Calculated properties

bare Rh(111) slab, surface Rh atom (bonded to 9 Rh, and to N of the adsorbate; 0.1 Å above the adsorbate-free surface's top heavy atom) beside intact adsorbed MeNH2, coverage 1.01 per nm² by RPBE ΔSCF on r²SCAN+rVV10 geometries (remark: its lab check passed, but had no case like this) → binding energy Eb of the rhodium 3d5/2 level with respect to the Fermi energy after calibration to one experimental line 307.16 eV, EB(Rh 3d5/2) − EB(substrate Rh 3d5/2) -0.06 eV